Task: estimate the optB88-vdW//rev-vdW-DF2 result for the reaction HCOOH* → COOH* + H* on Rh(111) precovered with 6.0 Cl per nm² (1.01 nm² cell) (remark: the same calculation in rev-vdW-DF2 missed its lab check on clean surfaces' barriers; any barrier to entering the layer is left out).
Answer: energy of the transition state relative to the gas-phase reactant -0.18 eV